- CsSmGeSe4 in P212121: r2SCAN0 (remark: 4f levels left out) calculated band gap Eg 3.63 eV; vs observed: band gap = 2.2 eV (orthorhombic)